Computed values

1. MgAgSb in F4̄3m: DFT-r2SCAN ρ 6.12 g/cc, energy relative to competing phases 20 meV/atom, crystal binding energy relative to isolated atoms 2.64 eV per atom, DOS at E_F 0.13 per eV per atom
2. Ta₂GeSiAs₂ in P4̄m2: DFT-r2SCAN ρ 10.28 g/cc, energy relative to competing phases 24 meV/atom, crystal binding energy relative to isolated atoms 5.49 eV per atom, DOS at E_F 0.27 per eV per atom
3. W₃MoTe₂Se₆ in R3m: r²SCAN+rVV10 ρ 8.61 g/cc, energy relative to competing phases 28 meV/atom, crystal binding energy relative to isolated atoms 4.85 eV per atom
4. Rb3Cu2ZnF9 in Cmcm: DFT-r2SCAN ρ 4.93 g/cc, energy relative to competing phases 19 meV/atom, crystal binding energy relative to isolated atoms 3.80 eV per atom
5. MgCdZn₂As₄ in P2₁: DFT-r2SCAN ρ 5.54 g/cc, energy relative to competing phases 76 meV/atom, crystal binding energy relative to isolated atoms 2.41 eV per atom
6. BaIn₂P₂ in R3̄m: r²SCAN+rVV10 ρ 5.13 g/cc, energy relative to competing phases 7 meV/atom, crystal binding energy relative to isolated atoms 3.69 eV per atom
7. Si₂O(BO₃)₂ in P321: DFT-r2SCAN ρ 2.18 g/cc, energy relative to competing phases 38 meV/atom, crystal binding energy relative to isolated atoms 6.55 eV per atom
8. TlBi₃Te₂ in P3̄m1: r²SCAN+rVV10 ρ 8.81 g/cc, crystal binding energy relative to isolated atoms 2.66 eV per atom
9. CsCl-type ScRu: DFT-r2SCAN ρ 7.45 g/cc, energy relative to competing phases -34 meV/atom, crystal binding energy relative to isolated atoms 5.72 eV per atom, DOS at E_F 0.76 per eV per atom; vs experiment: density 7.4 g/cm³ (B2)
10. MgMnB₂₄C₄ in Imm2: DFT-r2SCAN ρ 2.95 g/cc, energy relative to competing phases 27 meV/atom, crystal binding energy relative to isolated atoms 6.28 eV per atom
11. Ag₃PbGe₂Si₂P₆ in Fmm2: DFT-r2SCAN ρ 5.41 g/cc, energy relative to competing phases -21 meV/atom, crystal binding energy relative to isolated atoms 3.60 eV per atom
12. Ge₃Se₄ in R3̄m: r²SCAN+D3 ρ 5.75 g/cc, energy relative to competing phases 69 meV/atom, DOS at E_F 0.35 per eV per atom